Computed values

| Compound | Space group | System | Theory | Remark | Result |
|---|---|---|---|---|---|
| C1 Ca2 Cd1 Ir1 | P4/mmm | - | r²SCAN | - | electronic density of states near the Fermi level (within about 0.2 eV) 0.416 states/eV per atom |
| K2NaSbO4 | I-4 | - | DSH | - | theoretical minimum direct band gap 6.997 eV |
| Cd4 S2 Se3 Zn1 | R3m | -1% (0001) biaxial strain | GGA-PBEsol | - | V/N 25 Å^3/atom |
| InAl3P3As | P3m1 | - | HSE | - | theoretical Eg 2.1 eV |
| Ir2 Ru1 | P-3m1 | - | GGA-PBEsol | - | phonon resistivity ρph perpendicular to c at room temperature 5.954 uOhm cm; c-axis electron-phonon resistivity at room temperature 7.907 uOhm cm; electron-phonon coupling constant λ 0.493; electronic MFP λe (T = 300 K) 6.965 nm |
| NaCd2GaSeS3 | Cm | - | PET-MAD-S 1.6 (machine-learned potential) | - | V/N 25 Å^3/atom |
| Cs1 S1 Sc1 Te1 | R3m | - | r²SCAN | - | effective mass of electrons 0.57 m_0 |
| Mg1 S3 Zn2 | P3m1 | using the MgZn₂Se₃ cell parameters | HSE | - | theoretical Eg 2.9 eV |
| As4 Ga3 In2 Sb1 | Cm | - | SevenNet-0 (machine-learned potential) | without LO-TO splitting | maximum zone-center phonon frequency (no LO-TO splitting) 214 1/cm |
| Mg1 Sc2 Sn1 | P4/mmm | - | SG4 | - | softest optical mode frequency at q = 0 (negative if unstable) 142.4 1/cm |
| Ge4 Hf1 V1 | C2/m | - | r²SCAN+SOC | - | V/N 16 Å^3/atom |
| Al1 Ga2 In3 P6 | P-4m2 | - | r²SCAN | without LO-TO splitting | maximum zone-center phonon frequency (no LO-TO splitting) 436 1/cm |